Computed values

Q: What does r2SCAN give for cleavage through a sheet of Ag on Al sites in the (111) plane of Al (space group Fm-3m) (3.63 Ag per nm² or 1 per 4 primitive cells of the plane, neutral cell, cut between atomic planes 2.30 Å apart, with Ag in the crystal before cleaving)?
A: The Bader charge on Ag is -1.19 e, the shortest Ag-Al interatomic distance is 2.82 Å and the dilation normal to the plane of the sheet is 0.04 Å.